Computed values

reaction Ni(dmap)* → Ni(CH3N(CH3)CH2C(CH3)O)* + H* on Ni/Si-terminated NiSi(111), dmap: 1-dimethylamino-2-propoxide by harmonic transition-state theory on rev-vdW-DF2 (remark: this method missed its lab check on barriers; the barrier may be too low, as DFT didn't follow the whole path) -> log10 of the forward rate constant in s⁻¹ at 200 °C -4.5, log10 of the forward rate constant in s⁻¹ at 300 °C -1.3, log10 of the forward rate constant in s⁻¹ at 400 °C 0.9, log10 of the reverse reaction rate per site in s⁻¹ at unit coverages and 300 °C 1.1